crystal; symmetry; system; theory; mean LTC at 300 K (phonon Boltzmann equation, machine-learned force field) [W/(m·K)]; largest principal value of the lattice thermal conductivity tensor at 300 K (machine learning interatomic potential, phonon BTE) [W/(m·K)]; lowest principal lattice thermal conductivity (LTC) at 300 K from a phonon BTE calculation with a machine learning potential (MLP) [W/(m·K)]; highest-to-lowest directional ratio of lattice thermal conductivity κ_l at 300 K obtained by solving the BTE with a machine learning potential (MLP); MLIP-BTE average κ_lat at 300 K with no isotope scattering [W/(m·K)]; MLIP-BTE average phonon linewidth normalized by frequency at 300 K [%]
NiPdO2; #47; temperature: 300; Boltzmann equation in PET-MAD, on a structure that the potential relaxed and DFT didn't; 109.24; 129.80; 94.96; 1.37; 126.14; 0.40